Simulation summary

We ran MACE-MPA-0 (machine-learned potential) on R-Nb2O5(1 0 0) surface (19.3 Å thick) and found that its surface formation energy is 0.71 J/m^2.

When ordered SnS1.5Se0.5(1 1 0) surface in Imm2 (15.7 Å thick) is calculated with PET-OMat-S (machine-learned potential), the surface formation energy is 0.26 J/m^2.

We ran vdW-DF on a sulfur-for-phosphorus substitution (S(P)) (site 1 of 2) in ordered GaP0.5Sb0.5 in R3m (25% S doping) (remark: doubtful) and found that its total magnetic moment per cell is 0.100 μB and its maximum local spin moment is 0.048 μB.

When VAu4(1 1 0) surface in I4/m (4.6 Å thick) is calculated with GGA-PBE, the work function is 4.90 eV.